DFT results

With r²SCAN, we obtain for diffusion of the Si self-interstitial along the coincidence interface of tetragonal MoSi2(110) with N-terminated wurtzite AlN(000-1) (commensurate 4:9 interface supercell, rotated 0.1°, AlN strained -2.8%/-3.1%) (remark: this method missed its lab check; an idealized interface) a defect formation energy at the boundary minus that of the same defect in bulk MoSi2 of -5.61 eV. Calculations on diffusion of the Si self-interstitial along the (103)[010] symmetric tilt grain boundary in C11b MoSi2 with GGA-PBEsol (remark: not checked against measurements) yield a defect formation energy at the boundary minus that of the same defect in bulk MoSi2 of -0.75 eV.